Computed values

| Crystal | System | Theory | Result |
|---|---|---|---|
| reactant-complex minimum on the gas-phase potential energy surface for the protolysis NbCl5 + CH3C(O)OH → Nb(CH3C(O)O)Cl4 + HCl | singlet | ωB97X-D3(BJ) | Nb–Cl distance (bond broken in the reaction) 2.40 Å; MBO(Nb–Cl) for the bond broken during the reaction 0.91; H–O distance (bond broken in the reaction) 0.99 Å; MBO(H–O) for the bond broken during the reaction 0.87; Nb–O distance (bond formed in the reaction) 2.20 Å; Mayer bond order of the new Nb–O bond made by the reaction 0.35 |
| reactant complex (RC) for the ligand-exchange reaction NbH3Cl2 + BH3 → NbH4Cl + BH2Cl in the gas phase | singlet | ωB97X-D3(BJ) | Nb–Cl distance (bond broken in the reaction) 2.31 Å; MBO(Nb–Cl) for the bond broken during the reaction 1.07; B–H distance (bond broken in the reaction) 1.28 Å; MBO(B–H) for the bond broken during the reaction 0.64; Nb–H distance (bond formed in the reaction) 1.96 Å; Mayer bond order of the new Nb–H bond made by the reaction 0.33 |
| the gas-phase protolysis Nb(CH3)3Cl2 + HI → Nb(CH3)3ClI + HCl | - | ωB97X-D3(BJ) | d(Nb-Cl) for the reacting bond of reactant 1 2.32 Å; Nb-Cl Mayer BO (reacting bond, reactant 1) 1.15; q(Nb) (Hirshfeld, reactant 1) 0.79 e; bond distance d(H–I) (reactant 2, reacting bond) 1.61 Å; Mayer bond order (MBO) of the reactive H–I bond in the second reactant 0.99 |